| Compound | Space group | System | Method | Remark | Result |
|---|---|---|---|---|---|
| Ca2BaTe3 | P-3m1, no. 164 | - | LDA | - | enthalpy of formation -1.7 eV/atom |
| Hg2Cd2SeTe3 | Amm2, no. 38 | - | r2SCAN | without LO-TO splitting | top zone-centre optical mode 167 cm-1 |
| W2SO5 | P4mm, no. 99 | under biaxial strain of +1% in the (110) plane | PBE0 | without LO-TO splitting | top zone-centre optical mode 1081 cm-1 |
| InAuNiSn | P3m1 | - | r2SCAN | - | bulk resistivity at room temperature 9 micro-ohm cm |
| HfTaZn | Fmmm, no. 69 | - | HSE06 | - | near-Fermi-level density of states (DOS, window half-width ≈ 0.2 eV) 0.645 states/eV per atom |
| FrK2F3 | P-3m1, no. 164 | +1.2% uniaxial deformation along [0001] | SG4 | - | cell volume per atom 22 A^3/atom |
| Sr2Mg3Ga | R-3m, no. 166 | - | SCAN | - | near-Fermi-level density of states (DOS, window half-width ≈ 0.4 eV) 0.656 states/eV per atom |
| HfZrPt2S8 | C2/m, no. 12 | - | BEEF-vdW | doubtful: it relaxed to a cell whose proportions differ from the given one's by over 8% | cell volume per atom 23 A^3/atom |
| Ta2Nb2VN5 | P3m1 | - | PET-OMAD-S (machine-learned potential) | - | lowest zone-centre optic mode frequency (negative when imaginary) 83.48 cm-1 |
| Hg5S2SeTe2 | I-4m2, no. 119 | - | Stillinger-Weber (force field) | - | shear modulus (VRH average) 16.75 GPa; isotropic Young's modulus in the Voigt–Reuss–Hill (VRH) scheme 45.30 GPa; single-crystal elastic constant C11 70.37 GPa; single-crystal elastic constant C12 36.23 GPa; single-crystal elastic constant C13 44.36 GPa; single-crystal elastic constant C33 70.65 GPa |
| SiSn | P3m1, no. 156 | - | r2SCANh | - | calculated minimum direct band gap 1.084 eV |
| InPSSe3 | P1, no. 1 | - | PBEsol | - | mean clamped-ion dielectric constant 7.572; direction-averaged n(0) 2.752 |
| PbSe2 | I4/mcm, no. 140 | -1.5% uniaxial deformation along [100] | PET-OMAD-S (machine-learned potential) | - | strain energy 0.639 meV atom⁻¹; uniaxial tensile stress (negative in compression) -0.525 GPa |
| CaCd2ZnTe4 | I-4 | - | r2SCAN | without LO-TO splitting | top zone-centre optical mode 205 cm-1 |
| Y3C2 | R-3m | - | HSEsol | - | near-Fermi-level density of states (DOS, window half-width ≈ 0.2 eV) 0.213 states/eV per atom |
| Cr2Fe | P-3m1, no. 164 | at 2.5 GPa | PBEsol | - | near-Fermi-level density of states (DOS, window half-width ≈ 0.2 eV) 1.350 states/eV per atom; spin polarization around the Fermi energy 58.80 %; max. atomic spin moment ms 1.071 Bohr magnetons |
| BaPb2O3 | Immm, no. 71 | - | r2SCAN+rVV10 | - | cell volume per atom 19 A^3/atom |
| V4Cr3Fe | C2, no. 5 | - | MACE-MPA-0 (machine-learned potential) | - | bulk elastic modulus 224 GPa |
| Y2LuAlO6 | R-3, no. 148 | - | PBEsol | - | electron effective mass 0.53 mₑ |
| ScGa2AlN4 | P-4m2, no. 115 | under biaxial strain of -2% in the (110) plane | HSE06 | - | calculated Eg 3.5 eV |
| Zr2Co2Ni | Immm | - | r2SCAN | - | near-Fermi-level density of states (DOS, window half-width ≈ 0.2 eV) 1.111 states/eV per atom |
| BaZnAsH | P4/nmm | - | HSE06 | - | single-crystal elastic constant C13 28.66 GPa; single-crystal elastic constant C33 55.24 GPa; single-crystal elastic constant C44 31.80 GPa; VRH Poisson's ratio 0.235; longitudinal acoustic velocity (polycrystalline average) 3.899 km/s; transverse wave speed cT in a polycrystalline solid 2.294 km/s |
| ZnCdGeSe4 | I-4, no. 82 | - | EV93 | doubtful | direction-averaged hole mass mh (harmonic mean) 1.164 mₑ |
| K2CdSnS3Se | Cm | - | optB86b-vdW | - | electron effective mass 0.25 mₑ |